| Crystal | Symmetry | Case | Functional | Remark | Result |
|---|---|---|---|---|---|
| Mo(PF3)3 adsorbed on the Mo(110) surface | - | - | rev-vdW-DF2 | - | total net Bader charge summed over the adsorbate atoms -0.95 e; work function change upon adsorption at one adsorbate per 1.75 nm² 0.31 eV; highest-frequency harmonic mode of the adsorbate 803 cm⁻¹ |
| a free-standing (101) film of 8 cation layers cut from polar orthorhombic (Pca21) HfO2 | - | polar axis c, with 1 × (O added as a peroxide) on each face per 36 Å² cell | r2SCAN+rVV10 | not checked against measurements; includes the effect of the field from its faces' net charge; it may have no barrier to the lower form; only metastable | half the slab's total excess 2D stress along the 5.01 Å lattice vector (tensile positive) -4.61 N/m; half the slab's total excess 2D stress perpendicular to the 5.01 Å lattice vector (tensile positive) 2.00 N/m; absolute off-diagonal in-plane component of the excess stress tensor per face, with one axis along the 5.01 Å cell edge 0.56 N/m |
| Mo(NtBu)2(NMe2)2 adsorbed on Si(100)-(2×1), with one Cl on each dimer atom | - | not dissociated, surface concentration 0.42E14 cm-2 | r2SCAN+rVV10 | not checked against measurements; the gap nearly closes, so it's sensitive to the cell and method | energy of adsorption, negative when adsorption is favorable -0.61 eV |
| the gas-phase reaction ZnI2 + H2O → ZnI(OH) + HI | - | - | r2SCAN-D4//PBE0-D3(BJ) | not checked against measurements | molar enthalpy of reaction, Δ_rH_m, at 298 K 107.1 kJ/mol |
| Co2P | Pnma | - | r2SCAN+rVV10//rev-vdW-DF2 | not checked against measurements | formation energy from the elements (from solid Co and black phosphorus) -0.43 eV atom⁻¹ |
| amorphous InGaZnO_x (In/Ga/Zn molar ratio 1/2/1) | - | Ga atom (bonded to 4 O; 2.89 Å from the defect) at interstitial H (charge +1; as a hydroxyl; nearest metals Ga at 2.3 Å, Zn at 2.4 Å, Ga at 2.5 Å, Zn at 2.7 Å and Ga at 2.9 Å) | LAK on r2SCAN geometries | such values missed their lab check; a learned potential made the glass | C_Q(⁷¹Ga) 32.0 MHz |
| reaction 5 Al(C2H5)3(g) + 2 Ni(CH2CHCH2)2(g) → Ni2Al3(s) + 2 Al(CH2CHCH2)(C2H5)2(g) + 11 C2H4(g) + 3 C2H2(g) + 15/2 H2(g) | - | - | ωB97M-V with measured sublimation enthalpies and rev-vdW-DF2's formation energy of the solid | this method missed its lab check | heat of reaction at 298 K (ΔH) 9.40 eV |
| cubic AlNi | Pm-3m | vacancy-mediated migration of Fe, substitutional on the Al site, paired with V_Al | RPBE on r2SCAN geometries | not checked against measurements; activation energies built on it missed their lab check | migration barrier in all three dimensions 1.99 eV; peak energy of the highest impurity–vacancy exchange step, measured from the most strongly bound impurity–vacancy pair 1.99 eV |
| amorphous Al2O3 with 7.2 OH per nm² | - | reaction O-H* + Si3H8 → O-SiH2(SiH3)* + SiH4, 1.11 nm² cell, gas at 10 Pa | transition-state theory on HSE06-D3(BJ)//r2SCAN+rVV10 | r2SCAN+rVV10 missed its lab check on sticking probabilities; a higher saddle may lie on the way; includes a surface proton's move; one patch of a glass that a learned potential made; other bonds change too; the slab has a lower form; with estimated vibrations | common logarithm of the net per-site reaction rate in s⁻¹ at 150 °C, competition from other reactions ignored -2.2; common logarithm of the net per-site reaction rate in s⁻¹ at 250 °C, competition from other reactions ignored -2.0; common logarithm of the net per-site reaction rate in s⁻¹ at 350 °C, competition from other reactions ignored -1.9; common logarithm of the net per-site reaction rate in s⁻¹ at 450 °C, competition from other reactions ignored -1.9 |
| wurtzite GaN | - | Li at an interstitial site, in the q = +1 charge state | r2SCAN | such values missed their lab check, which had only other elements | Ga 2p binding-energy shift from the defect-free crystal in the initial-state approximation (average of 3 atoms 2.3 Å from the defect center) 0.69 eV; Ga 2p binding-energy shift from the defect-free crystal in the initial-state approximation (average of 3 atoms 2.4 Å from the defect center) 0.61 eV |
| cubic Al | Fm-3m | W-N pair (W on Al's site and interstitial N), supercell of 108 sites, d_pair = 2.08 Å, no host neighbors in common, CN(N–Al) = 3 | r2SCAN | - | change in relaxation volume upon pair formation 2.5 Å3; maximum displacement d_max of the host atoms 0.15 Å; W Bader charge -2.60 e; shortest W-Al interatomic distance 2.69 Å; off-centre shift of tungsten relative to its lattice site 0.16 Å; N Bader charge -2.25 e |
| a-InGaZnO4 obtained at a quenching rate of 3 K ps⁻¹ | - | In atom (with a share of the trapped electrons; neighbours O at 2.13, 2.23, 2.38 and 2.46 Å; nearest metal Ga at 3.14 Å; 3.99 Å from the defect) at interstitial H (charge -1; as a hydroxyl; nearest metals Zn at 2.4 Å, Ga at 2.5 Å, In at 2.6 Å, In at 2.7 Å and Zn at 3.0 Å) | r2SCAN | a learned potential made the glass; it may ionize in a larger cell; metals trap two of the electrons, and in HSE06 such forms are almost never as stable as charge +1; includes a lasting rearrangement of the glass | gain ΔNs in sphere-integrated s-state occupation, referenced to the same atom in the defect-free system 0.26 |